Simulation summary

AlN, Ge-on-Al substitution neighboring a Li-on-Al substitution, charge 0, spin 1/2, about Cs symmetry, nucleus: Al with 4 N at 1.87 to 1.91 Å, 1.89 Å from the atom with the most spin, mean of 2 alike
functional: HSE06
remark: the isotropic part lacks core polarization
isotropic component of the aluminum-27 hyperfine interaction: -27.0 MHz
²⁷Al anisotropic hyperfine constant b (A∥ = a + 2b): 1.00 MHz